Computed values

crystal & space group & method & remark & energy of mixing from HfRh2Zn and HfRh2Ga in the Fm-3m structure [meV/atom] \\
\hline
Hf3Rh6ZnGa2 & Immm & r²SCAN & doubtful: the cell and its end members may not have kept one structure & -1.236 \\